Calculated properties

Formula; Space group; Theory; Result
TaCo2B2; #139; r2SCAN meta-GGA; "absorptive part of the interband relative permittivity at 0.5 eV 61; absorptive part of the interband relative permittivity at 0.75 eV 32; absorptive part of the interband relative permittivity at 1 eV 24; absorptive part of the interband relative permittivity at 1.25 eV 27; absorptive part of the interband relative permittivity at 1.5 eV 24; absorptive part of the interband relative permittivity at 2 eV 22"
Ti4Rh3Ir; #123; r2SCAN meta-GGA; "absorptive part of the interband relative permittivity at 0.5 eV 20; absorptive part of the interband relative permittivity at 0.75 eV 22; absorptive part of the interband relative permittivity at 1 eV 23; absorptive part of the interband relative permittivity at 1.25 eV 26; absorptive part of the interband relative permittivity at 1.5 eV 27; absorptive part of the interband relative permittivity at 2 eV 22"
Sc3PdC4; #71; r2SCAN meta-GGA; "absorptive part of the interband relative permittivity at 3 eV 7.8; absorptive part of the interband relative permittivity at 5 eV 7.8"
Co7Ni9; #221; r2SCAN meta-GGA; "absorptive part of the interband relative permittivity at 3 eV 11; absorptive part of the interband relative permittivity at 5 eV 4.9"
CuGa3; #123; r2SCAN meta-GGA; "absorptive part of the interband relative permittivity at 0.5 eV 97; absorptive part of the interband relative permittivity at 0.75 eV 58; absorptive part of the interband relative permittivity at 1 eV 70; absorptive part of the interband relative permittivity at 1.25 eV 80; absorptive part of the interband relative permittivity at 1.5 eV 57; absorptive part of the interband relative permittivity at 2 eV 26"
La6PSe3S2; #12; r2SCAN+rVV10; "absorptive part of the interband relative permittivity at 3 eV 3.4; absorptive part of the interband relative permittivity at 5 eV 6.2"
TaRh5Al4; P4/mmm; r2SCAN meta-GGA; "absorptive part of the interband relative permittivity at 3 eV 13; absorptive part of the interband relative permittivity at 5 eV 7.9"
ScZnAlSn; #47; r2SCAN meta-GGA; "absorptive part of the interband relative permittivity at 0.5 eV 24; absorptive part of the interband relative permittivity at 0.75 eV 19; absorptive part of the interband relative permittivity at 1 eV 19; absorptive part of the interband relative permittivity at 1.25 eV 25; absorptive part of the interband relative permittivity at 1.5 eV 27; absorptive part of the interband relative permittivity at 2 eV 34"